{"compound": "Ba3MgSb2O9", "space_group": "P63/mmc", "method": "r²SCAN", "B0 [GPa]": 111}
{"compound": "perovskite lanthanum yttrium oxide", "method": "r2SCAN+rVV10", "B0 [GPa]": 148}
{"compound": "Mg₂HgCdSe₄", "space_group": "I-42m", "method": "r²SCAN", "B0 [GPa]": 50}
{"compound": "CaRhCu", "space_group": "Pnma", "method": "r2SCAN+rVV10", "B0 [GPa]": 90}